Calculated properties

| compound | case | functional | abs(ν_imag) [cm-1] | sum of Hirshfeld charges on the atoms of the first reactant [e] |
|---|---|---|---|---|
| transition state of the gas-phase oxidative addition Rh(acac)(CO) + HF → RhH(acac)F(CO) | singlet path; acac: acetylacetonate | ωB97X-D3(BJ) | 1091 | 0.21 |